{"compound": "hexagonal Mg₃N₂", "space_group": "P6₃/mmc", "system": "C atom occupying a N lattice site (C_N) (5-fold site), 1/28 substitution", "method": "DFT-LDA", "net magnetic moment of the simulation cell (spin only) [μB]": 1, "highest spin moment of any atom [μB]": 0.499}